DFT results

the gas-phase reaction GeMe3(NiPr2) → GeMe3(NHiPr) + propene was studied in PBE0-D3(BJ) (remark: not checked against measurements), where its ΔH‡ (298 K), one step equals 256.3 kJ mol⁻¹ and its ΔS^‡ for one step at 298 K, 1 bar equals -4 J/(mol K).